Computed values

With HSE06 + spin-orbit coupling, we obtain for the In$_{0.375}$Ga$_{0.625}$As$_{0.875}$Sb$_{0.125}$/Al$_{0.3125}$In$_{0.6875}$As heterojunction on InP(001) an electron barrier from the first layer into the second of 0.221 eV, a hole barrier from the first layer into the second of 0.281 eV, a computed first layer's gap of 0.502 eV and a computed second layer's gap of 1.00 eV.
Calculations on a film of Zn$_{3}$P$_{2}$ (001) [P4$_{2}$/nmc] on ZnSe (100) [F$\bar{4}$3m] with r²SCAN+rVV10 with HSE06 band edges yield a valence offset (film less substrate) of 0.789 eV and a conduction offset (film less substrate) of -0.381 eV.
With r²SCAN+rVV10, we obtain for Fd-3m Lu2Ti2O7(110) on F-43m BeTe(110) a work of separation of 0.561 J/m², a shortest distance across of 1.53 Å and an interface dipole of -1.91 eV.
With r²SCAN+rVV10, we obtain for Fe (110) [Im$\bar{3}$m]/CuAlTe$_{2}$ (110) [I$\bar{4}$2d] a shortest distance across of 2.39 Å and an interface dipole of 0.689 eV.
With r²SCAN+rVV10 with HSE06 band edges, we obtain for a vertical WSTe/ZrSSe heterostructure of monolayers (remark: unreliable, as it has next to no gap; this method failed a lab check: barrier for holes) a hole barrier from the lower sheet into the upper of -1.11 eV.
With r²SCAN+rVV10 with HSE06 band edges, we obtain for a film of CdTe (110) [F$\bar{4}$3m] on InGaAs$_{2}$ (112) [P$\bar{4}$m2] [zincblende (110)] a valence offset (film less substrate) of -0.510 eV and a conduction offset (film less substrate) of 0.222 eV.
With r²SCAN+rVV10, we obtain for Au (111) [Fm$\bar{3}$m]/ZrO$_{2}$ (210) [Pca2$_{1}$] (remark: this method failed a lab check: work of separation) a work of separation of 0.893 J/m².
With r²SCAN+rVV10, we obtain for I-4 ZnIn2Se4(100) on Pnma SrZrO3(010), fit 2 a work of separation of 0.329 J/m², a shortest distance across of 2.58 Å and an interface dipole of 0.167 eV.
Calculations on R-3m Sr3V2O8(01-12) on Cmc21 Y3GaO6(110) with r²SCAN+rVV10 with HSE06 band edges yield a valence offset (film less substrate) of -0.589 eV and a conduction offset (film less substrate) of -0.791 eV.
With r2SCAN, we obtain for Ga3Ba on amorphous SiO2 (remark: a learned potential made the glass) an effective work function of 2.80 eV, a work function of the parted electrode of 2.28 eV and a unrelaxed work of separation of 1.29 J/m².
Calculations on LaSb (100) [Fm$\bar{3}$m]/CaF$_{2}$ (111) [Fm$\bar{3}$m] with r²SCAN+rVV10 yield a shortest distance across of 2.48 Å and an interface dipole of 0.847 eV.
Calculations on a film of CaF$_{2}$ (110) [Fm$\bar{3}$m] on ZnSiAs$_{2}$ (110) [I$\bar{4}$2d] with r²SCAN+rVV10 with HSE06 band edges yield a valence offset (film less substrate) of -5.63 eV and a conduction offset (film less substrate) of 2.17 eV.